Calculated properties

At the r2SCAN-D4//ωB97X-D3(BJ) level, the gas-phase protolysis Ti(N(CH3)2)3Cp + HCOOH → Ti(N(CH3)2)3(HCOO) + CpH (remark: the same calculation in ωB97M-V missed its lab check on transition metals' reaction enthalpies) shows a ΔH_rxn at 298 K of -34.6 kJ/mol. At the PW6B95-D3(BJ)//ωB97X-D3(BJ) level, the gas-phase ligand-exchange reaction RhCl(PF3)2 + SiH(CH3)3 → RhH(PF3)2 + SiCl(CH3)3 (remark: not checked against measurements) shows a ΔH_rxn at 298 K of -17.4 kJ/mol. According to r2SCAN-D4//ωB97X-D3(BJ), the insertion channel of the gas-phase GeH2 + GeCl4 reaction leading to GeH2ClGeCl3 has a ΔH_rxn at 298 K of -215.3 kJ/mol. According to PBE0-D3(BJ)//ωB97X-D3(BJ), the gas-phase addition MoO2Cl2 + SiH3N(CH3)2 → MoO(N(CH3)2)(SiH3O)Cl2 (remark: not checked against measurements) has a ΔH_rxn at 298 K of -81.2 kJ/mol. According to CCSD(T)//ωB97X-D3(BJ), the gas-phase ligand exchange Ti(N(CH3)2)2Cl2 + BH3 → TiH(N(CH3)2)Cl2 + BH2N(CH3)2 (remark: not checked against measurements) has a ΔH_rxn at 298 K of -30.2 kJ/mol. According to CCSD(T)//ωB97X-D3(BJ), the gas-phase ligand exchange via proton transfer ScBr3 + (CH3)2NNH2 → Sc(CH3N(CH3)NH)Br2 + HBr (remark: the same calculation in ωB97M-V missed its lab check on transition metals' reaction enthalpies) has a ΔH_rxn at 298 K of -1.2 kJ/mol. At the CCSD(T)//ωB97X-D3(BJ) level, the gas-phase protolysis SiH2(N(CH3)2)(OCH3) + CH3OH → SiH(N(CH3)2)(OCH3)2 + H2 shows a ΔH_rxn at 298 K of -110.8 kJ/mol. At the r2SCAN-D4//ωB97X-D3(BJ) level, the gas-phase ligand-exchange reaction SnCl4 + GeH4 → SnHCl3 + GeH3Cl (remark: not checked against measurements) shows a ΔH_rxn at 298 K of 5.6 kJ/mol.